{"formula": "amorphous InGaZnO4", "case": "O atom (bonded to 1 Ga and 2 Zn at 1.82 to 1.93 Å), defect-free, quenched sample 1", "xc": "r2SCAN with semicore states", "remark": "such values missed their lab check; a learned potential made the glass", "electric quadrupole coupling constant C_Q of the O-17 nucleus [MHz]": 4.94}